Task: estimate the r2SCAN+rVV10 result for CaN in C2/m.
Answer: maximum magnetic moment on an individual atom 0.25 μ_B, saturation magnetic polarisation Js 0.00 T and min(E_non-FM) − EFM -74 meV per magnetic atom

Task: estimate the PBE result for BaOsSi in P4/nmm.
Answer: mass density 6.81 g/cm³, atomization energy per atom 5.33 eV atom⁻¹ and density of states at the Fermi level 0.56 per eV per atom

Task: estimate the HSE06 result for NbIO6 in R-3.
Answer: computed Eg^dir 3.61 eV

Q: What does r2SCAN give for GdPt3 in P6_3/mmc?
A: The mass density is 17.52 g/cm³, the energy relative to the most stable decomposition products is 21 meV/atom, the atomization energy per atom is 6.24 eV atom⁻¹ and the density of states at the Fermi level is 0.85 per eV per atom.